Na2K2PoTe [P4/nmm] by DFT-PBEsol → elastic tensor component C33 28.11 GPa, elastic tensor component C44 8.61 GPa, Voigt-Reuss-Hill Poisson ratio ν_VRH 0.270, polycrystalline longitudinal sound velocity 2.853 km s⁻¹, transverse acoustic velocity vT in polycrystalline form 1.601 km s⁻¹, θD^el 161.8 K
Ti2Al3Ta2 [R-3m] by rVV10 → elastic tensor component C33 256.9 GPa, elastic tensor component C44 38.64 GPa, Voigt-Reuss-Hill Poisson ratio ν_VRH 0.398, polycrystalline longitudinal sound velocity 4.731 km s⁻¹, transverse acoustic velocity vT in polycrystalline form 1.950 km s⁻¹, θD^el 256.9 K
Bi3PtRh4La2 [P-4m2] by DFT-PBEsol → elastic tensor component C33 152.1 GPa, elastic tensor component C44 31.90 GPa, Voigt-Reuss-Hill Poisson ratio ν_VRH 0.386, polycrystalline longitudinal sound velocity 3.637 km s⁻¹, transverse acoustic velocity vT in polycrystalline form 1.568 km s⁻¹, θD^el 189.4 K
AgRbSiBr6 [P312] by DFT-r2SCAN → elastic tensor component C33 12.98 GPa, elastic tensor component C44 5.93 GPa, Voigt-Reuss-Hill Poisson ratio ν_VRH 0.362, polycrystalline longitudinal sound velocity 2.272 km s⁻¹, transverse acoustic velocity vT in polycrystalline form 1.057 km s⁻¹, θD^el 108.6 K
Ru4LaCaGe4 [P4/mmm] by DFT-PBEsol → elastic tensor component C33 168.6 GPa, elastic tensor component C44 52.12 GPa, Voigt-Reuss-Hill Poisson ratio ν_VRH 0.298, polycrystalline longitudinal sound velocity 4.979 km s⁻¹, transverse acoustic velocity vT in polycrystalline form 2.671 km s⁻¹, θD^el 338.4 K
Co2AlPb2 [P-3m1] by DFT (LDA) → elastic tensor component C33 55.14 GPa, elastic tensor component C44 8.33 GPa, Voigt-Reuss-Hill Poisson ratio ν_VRH 0.351
Rh4NiSi2 [R-3m] by DFT-r2SCAN → elastic tensor component C33 366.9 GPa, elastic tensor component C44 104.4 GPa, Voigt-Reuss-Hill Poisson ratio ν_VRH 0.322, polycrystalline longitudinal sound velocity 6.225 km s⁻¹, transverse acoustic velocity vT in polycrystalline form 3.193 km s⁻¹, θD^el 450.0 K
TaNb4C5 [I4/m] by DFT-r2SCAN → elastic tensor component C33 659.9 GPa, elastic tensor component C44 179.7 GPa, Voigt-Reuss-Hill Poisson ratio ν_VRH 0.228, polycrystalline longitudinal sound velocity 8.124 km s⁻¹, transverse acoustic velocity vT in polycrystalline form 4.821 km s⁻¹, θD^el 709.9 K
W2HfN [P4/nmm] by DFT-PBEsol → elastic tensor component C33 520.5 GPa, elastic tensor component C44 129.5 GPa, Voigt-Reuss-Hill Poisson ratio ν_VRH 0.285, polycrystalline longitudinal sound velocity 5.370 km s⁻¹, transverse acoustic velocity vT in polycrystalline form 2.944 km s⁻¹, θD^el 408.6 K
SnNiAg2 [P4/nmm] by DFT-HSE06 (remark: doubtful: it relaxed to a cell whose proportions differ from the given one's by over 8%) → elastic tensor component C33 104.0 GPa, elastic tensor component C44 38.90 GPa, Voigt-Reuss-Hill Poisson ratio ν_VRH 0.396, polycrystalline longitudinal sound velocity 3.677 km s⁻¹, transverse acoustic velocity vT in polycrystalline form 1.525 km s⁻¹, θD^el 201.1 K
Al2MnV [P4/mmm] by DFT-r2SCAN (remark: doubtful) → elastic tensor component C33 208.8 GPa, elastic tensor component C44 124.7 GPa, Voigt-Reuss-Hill Poisson ratio ν_VRH 0.220, polycrystalline longitudinal sound velocity 7.139 km s⁻¹, transverse acoustic velocity vT in polycrystalline form 4.279 km s⁻¹, θD^el 585.4 K
ScCdPS [R3m] by DFT-HSE06 → elastic tensor component C33 99.36 GPa, elastic tensor component C44 12.22 GPa, Voigt-Reuss-Hill Poisson ratio ν_VRH 0.390, polycrystalline longitudinal sound velocity 4.810 km s⁻¹, transverse acoustic velocity vT in polycrystalline form 2.042 km s⁻¹, θD^el 232.8 K
La2AsBi [P4/mmm], keeping the Y2AsBi lattice by DFT-r2SCAN → elastic tensor component C33 272.7 GPa, elastic tensor component C44 20.46 GPa, Voigt-Reuss-Hill Poisson ratio ν_VRH 0.318, polycrystalline longitudinal sound velocity 4.558 km s⁻¹, transverse acoustic velocity vT in polycrystalline form 2.353 km s⁻¹, θD^el 257.6 K
Sn2CaS3 [P-3m1] by DFT (LDA) → elastic tensor component C33 100.2 GPa, elastic tensor component C44 54.42 GPa, Voigt-Reuss-Hill Poisson ratio ν_VRH 0.272, polycrystalline longitudinal sound velocity 5.028 km s⁻¹, transverse acoustic velocity vT in polycrystalline form 2.815 km s⁻¹, θD^el 328.3 K
SnNiAu2 [P4/nmm] by DFT-PBEsol → elastic tensor component C33 155.1 GPa, elastic tensor component C44 5.65 GPa, Voigt-Reuss-Hill Poisson ratio ν_VRH 0.455, polycrystalline longitudinal sound velocity 3.353 km s⁻¹, transverse acoustic velocity vT in polycrystalline form 0.961 km s⁻¹, θD^el 128.5 K
La4AsTe7 [P-4m2] by DFT-PBEsol → elastic tensor component C33 98.08 GPa, elastic tensor component C44 29.30 GPa, Voigt-Reuss-Hill Poisson ratio ν_VRH 0.284, polycrystalline longitudinal sound velocity 3.813 km s⁻¹, transverse acoustic velocity vT in polycrystalline form 2.093 km s⁻¹, θD^el 224.1 K
Lu2Ba2O5 [P4/mmm], pressure: 20 GPa by DFT-PBEsol → elastic tensor component C33 178.4 GPa, elastic tensor component C44 41.53 GPa, Voigt-Reuss-Hill Poisson ratio ν_VRH 0.363, polycrystalline longitudinal sound velocity 5.253 km s⁻¹, transverse acoustic velocity vT in polycrystalline form 2.438 km s⁻¹, θD^el 335.3 K
AlCuZr [P-62m] by DFT-HSE06 → elastic tensor component C33 184.1 GPa, elastic tensor component C44 106.9 GPa, Voigt-Reuss-Hill Poisson ratio ν_VRH 0.249, polycrystalline longitudinal sound velocity 6.157 km s⁻¹, transverse acoustic velocity vT in polycrystalline form 3.557 km s⁻¹, θD^el 460.9 K
Al2CrNb3B2 [P3m1] by DFT-r2SCAN → elastic tensor component C33 250.4 GPa, elastic tensor component C44 139.7 GPa, Voigt-Reuss-Hill Poisson ratio ν_VRH 0.232, polycrystalline longitudinal sound velocity 7.220 km s⁻¹, transverse acoustic velocity vT in polycrystalline form 4.266 km s⁻¹, θD^el 579.2 K
ZnMg2Sb2 [P3m1] by DFT-PBEsol → elastic tensor component C33 80.89 GPa, elastic tensor component C44 16.27 GPa, Voigt-Reuss-Hill Poisson ratio ν_VRH 0.323, polycrystalline longitudinal sound velocity 3.911 km s⁻¹, transverse acoustic velocity vT in polycrystalline form 1.999 km s⁻¹, θD^el 230.2 K
PtSrBr6 [R-3] by DFT-PBEsol → elastic tensor component C33 42.24 GPa, elastic tensor component C44 11.55 GPa, Voigt-Reuss-Hill Poisson ratio ν_VRH 0.343, polycrystalline longitudinal sound velocity 2.640 km s⁻¹, transverse acoustic velocity vT in polycrystalline form 1.290 km s⁻¹, θD^el 139.4 K
Al3RhMg2 [R-3m], pressure: 10 GPa by DFT-r2SCAN → elastic tensor component C33 304.2 GPa, elastic tensor component C44 90.90 GPa, Voigt-Reuss-Hill Poisson ratio ν_VRH 0.245, polycrystalline longitudinal sound velocity 7.808 km s⁻¹, transverse acoustic velocity vT in polycrystalline form 4.539 km s⁻¹, θD^el 604.0 K
TlKBr2 [R-3m], keeping the KTlI2 lattice by DFT-HSE06 → elastic tensor component C33 12.61 GPa, elastic tensor component C44 3.76 GPa, Voigt-Reuss-Hill Poisson ratio ν_VRH 0.194, polycrystalline longitudinal sound velocity 1.727 km s⁻¹, transverse acoustic velocity vT in polycrystalline form 1.064 km s⁻¹, θD^el 97.92 K
CeCs2I6 [P-3m1] by DFT-PBEsol → elastic tensor component C33 17.56 GPa, elastic tensor component C44 1.77 GPa, Voigt-Reuss-Hill Poisson ratio ν_VRH 0.336, polycrystalline longitudinal sound velocity 1.811 km s⁻¹, transverse acoustic velocity vT in polycrystalline form 0.901 km s⁻¹, θD^el 84.93 K